Computed values

1. Be3CdS3Se (space group R3m), on the lattice of Be3ZnS3Se: GGA-PBEsol hole mass (harmonic mean over directions) 0.493 m_e